First-principles data

| Formula | System | Functional | Remark | Optical (vertical) defect level for charge 0 → -1, referenced to the valence band edge of Si0.75Ge0.25 [eV] | E_relax after vertical transition (0 → -1) [eV] | Optical (vertical) defect level for charge -1 → 0, referenced to the valence band edge of Si0.75Ge0.25 [eV] | E_relax after vertical transition (-1 → 0) [eV] | Mass-weighted structural difference between the equilibrium geometries in charge states 0 and -1 [amu^½ Å] |
|---|---|---|---|---|---|---|---|---|
| Ge vacancy near the SiO2/Si0.75Ge0.25(110) interface (Si0.75Ge0.25 strained to Si) | 2.9 Å into the Si0.75Ge0.25 from interface 1, at a site bonded to 1 Ge + 3 Si | hybrid DFT (HSE06) | one site in one model; not converged with the cell's size; this method missed its lab check | 0.68 | 0.19 | 0.34 | 0.15 | 2.7 |